Computed values

In4AsPSb2 in Cm was studied in rSCAN (remark: doubtful: it includes the strain energy of another functional's geometry), where its excess enthalpy over a mechanical mixture of Cm In2AsSb and Cm In2PSb equals 1.708 meV atom⁻¹.